Calculations on thermal ALD of NbSi2 on Si-terminated NbSi2(10-12) from Nb(CH3)3Cl2, then Si2Cl6, then H2 (doses: 10 Pa for 2 s then 100 Pa for 10 s then 100 Pa for 10 s, with 5 s purges) with a mean-field microkinetic model on RPBE//rev-vdW-DF2 (worse than guessing on published processes) (remark: this model missed its lab check; the model has no sink for the precursor's carbon, so any that stays limits growth; some by-products' volatility is assumed; saturation is unsure, as dense layers rebuild the surface; no growth of NbSi2; that may be false, as this functional puts deposition too far uphill) yield a net Nb growth per cycle (100 °C) of 0.00 atoms/nm², a net Si growth per cycle (100 °C) of 0.00 atoms/nm², a net Nb growth per cycle (200 °C) of 0.00 atoms/nm², a net Si growth per cycle (200 °C) of 0.00 atoms/nm², a net Nb growth per cycle (300 °C) of 0.00 atoms/nm² and a net Si growth per cycle (300 °C) of 0.00 atoms/nm².